Calculated properties

compound	symmetry	functional	average electron effective mass [mₑ]
LiLaAg2P2	P-3m1	r²SCAN	0.21
Cd2MgZn5Te8	Cm	optB88-vdW	0.08